crystal, theory, shortest C–Ir bond length between adsorbate and surface [angstrom], shortest H–Ir bond length between adsorbate and surface [angstrom], d_max(C-H) within the adsorbate [angstrom], maximum C-C bond length within the adsorbate [angstrom]
CH2CHCH/Ir(100), rev-vdW-DF2, 2.04, 1.86, 1.19, 1.47